Calculated properties

formula & symmetry & method & bulk modulus [GPa] \\
\hline
TaV$_2$C & Cmcm & hybrid DFT (HSE06) & 283 \\
Ti$_3$GeN$_4$O$_2$ & P1 & DFT (PBEsol) & 91 \\
ZrTi$_5$Zn$_2$In$_4$ & I4mm & DFT (PBEsol) & 112 \\
Ti$_2$TaAl$_3$ & Cmmm & PET-OMAD-S (machine-learned potential) & 119 \\
CsInH$_4$ & F$\bar{4}$3m & DFT (PBEsol) & 8 \\
Cd3HgS3Se & Amm2 & DFT (PBEsol) & 58 \\
Zn$_3$AsCl$_2$I & Pm & MACE-MPA-0+D3(BJ) (machine-learned potential) & 30 \\
Ba$_2$BO$_3$Br & P$\bar{3}$m1 & MACE-MPA-0 (machine-learned potential) & 41 \\
Li$_2$CaOSe & P4/mmm & SevenNet-l3i5 (machine-learned potential) & 60 \\
ZnAsTe & Pmn21 & DFT (PBEsol) & 57 \\
HfTa$_2$N & P4/nmm & PET-OMat-S (machine-learned potential) & 205 \\
Rb2SBr6 & Fm-3m & PET-OMat-S (machine-learned potential) & 11 \\